Calculated properties

Li replacing Al adjacent to O replacing N in wurtzite aluminum nitride (charge 0, spin 1/2, about Cs symmetry, nucleus: Li with 3 N at 1.92 to 2.35 Å and 1 O at 2.03 Å, part of the defect, 2.35 Å from the atom with the most spin) was studied in PBEsol on HSE06 geometries, where its ⁷Li isotropic hyperfine coupling constant equals -3.67 MHz, its dipolar HFCC A_dip of ⁷Li (A∥ = A_iso + 2A_dip) equals 1.73 MHz and its integrated spin magnetization in the atom's Voronoi volume equals 0.024 electrons.